DFT results

Within r²SCAN+rVV10, the reaction Al(HCOO)* + F* + HCOOH(g) → Al(HCOO)2* + HF(g) at a top Al atom (originally bonded to 3 F and 3 O) on fluorinated α-Al2O3(0001) with 10.2×10¹⁴ F/cm² (in a rebuilt form of the surface, 1.37 nm² cell) (remark: not checked against measurements; the starting site has a lower form; the surface has many rebuilt forms, and lower ones may exist) is found to have a reaction energy for uptake of the ligand of -0.61 eV.
The reaction MoO2Cl2 → MoO2Cl* + Cl* at a full inhibitor layer of HCOOH (bound by HCOOH → CHO2* + ½ H2; 7.2 per nm²), less one molecule per cell, on clean Mo(110) surface (1.54 nm² cell) was studied in optB88-vdW//r²SCAN+rVV10 (remark: not checked against measurements), where its ETS − E(separated reactants) equals -1.16 eV, its activation barrier relative to the adsorbed state equals 0.77 eV and its energy of the adsorbed products relative to the separated reactants equals -1.13 eV.
The removal of one surface atom as GaF(g) on initially bare GaAs(110), after adsorbing 6.7 HF per nm² (1.35 nm² cell) was studied in RPBE//r²SCAN+rVV10 (remark: not checked against measurements; an upper bound), where its removal energy at the easiest site found, with any ligands taken from the surface equals 1.93 eV.
Within HSE06 (partly with r²SCAN force constants) + T-matrix and Boltzmann transport, a Ge_Si center in 3C-carborundum in F-43m, cubic (neutral, 1e20 defects/cm³) (remark: the same calculation in r2SCAN missed its lab check; may not be converged in the phonon mesh) is found to have a lattice thermal conductivity κL at 300 K in the mass-only approximation for defect scattering of 278 W/mK and a lattice thermal conductivity at 300 K with defect scattering from force-constant changes only of 512 W/mK.
Randomly placed Al vacancies in Al3Zr in Pm-3m (5.8 per 100 lattice sites, or 8% of the Al sites, atoms at rest, averaged over directions) was studied in PBEsol + Kubo-Greenwood (remark: not checked against measurements), where its electrical resistivity in the T → 0 limit equals 35.3 micro-ohm cm and its residual resistivity per unit defect concentration equals 6.1 μΩ cm per % of sites.
Within ωB97M-V//ωB97X-D3(BJ), gaseous ScBr (name: scandium monobromide) (remark: a ground state's spin is unsure) is found to have a change in cation energy upon geometry optimization from the neutral structure of -0.06 eV and an E(anion, optimized) − E(anion, neutral geometry) of -0.06 eV.
Within HSE06 on r²SCAN geometries, a Ga atom (bonded to 5 O; 3.88 Å from the defect) at interstitial H (charge -1; as H on metal; nearest metals In at 2.1 Å, In at 2.1 Å, Zn at 2.7 Å, Ga at 2.7 Å and In at 2.7 Å) in amorphous form of InGaZnO4 (remark: such values missed their lab check; a learned potential made the glass; usually not the lowest form at this charge; the sign means little, as η is near 1) is found to have a ⁷¹Ga quadrupolar coupling constant C_Q of -20.6 MHz.
Within r²SCAN+rVV10, polar orthorhombic ZrO2 (No. 29) with Y on 6.25% of cation sites, filling adjacent cation planes perpendicular to the b axis one after another, and compensating vacancies on 1.56% of O sites (stress-free, Zr30Y2O63 cell) is found to have a mean net Bader charge of Y of 2.24 e, a mean net Bader charge of Zr of 2.69 e and a mean net Bader charge of O of -1.35 e.
Within ωB97M-V//ωB97X-D3(BJ), gaseous WF2Cl4 (name: tetrachlorodifluorotungsten) (remark: not checked against measurements) is found to have an IP_vert of 11.51 eV and an adiabatic ionization potential of 10.43 eV.
A Ga atom (neighbours O at 1.83, 1.88, 1.91, 1.92 and 2.09 Å; nearest metal Ga at 2.80 Å; 4.61 Å from the defect) at an O vacancy (charge +1; the missing O was bonded to 3 Ga; nearest metals Ga at 1.9 Å, Ga at 2.3 Å, Ga at 2.5 Å, Ga at 2.7 Å and Ga at 2.9 Å) in amorphous form of Ga2O3 was studied in HSE06 on r²SCAN geometries (remark: a learned potential made the glass; the structure isn't a minimum in HSE06; this form is never the stable one in HSE06), where its local s spin magnetization inside the PAW sphere equals 0.006 electrons, its p-orbital spin population in the atom's PAW sphere equals 0.006 electrons and its d-projected spin population within the atomic PAW sphere equals 0.001 electrons.
Within CCSD(T)//PBE0-D3(BJ), the gas-phase reaction Al(CH3CH(CH2)CH3)Cl2 → AlHCl2 + CH3C(CH2)CH3 (remark: the same calculation in ωB97M-V missed its lab check) is found to have an enthalpy change for the reaction at 298 K of 110.1 kJ/mol.
The reaction O-H* + RuCpEt(CO)2 → O-RuEt(CO)2* + CpH (RuCpEt(CO)2 = dicarbonyl(cyclopentadienyl)(ethyl)ruthenium) at a full inhibitor layer of (dimethylamino)trimethylsilane (bound by SiMe3(NMe2) + H* → SiC3H9* + C2H7N; 2.8 per nm²), less one molecule per cell, on a-SiO2 with a surface OH coverage of 4.1 per nm² (1.45 nm² cell, gas at 10 Pa) was studied in transition-state theory on rev-vdW-DF2//r²SCAN+rVV10 (remark: not checked against measurements; one patch of a glass that a learned potential made; the slab has a lower form; with estimated vibrations), where its activation energy for reaction out of the adsorbed state from the Arrhenius equation at 250 °C equals 1.76 eV, its common logarithm of the forward reaction rate coefficient (per second, from the adsorbed state) at 250 °C equals -4.4, its log10 of the back-reaction rate constant in s⁻¹ at 250 °C equals 9.6, its Arrhenius activation energy for desorption of the gaseous product at 250 °C equals 0.73 eV, its log10[k_des(product) (s⁻¹)] at 250 °C equals 9.5 and its log10 of the reaction probability per impingement at T = 250 °C equals -17.3.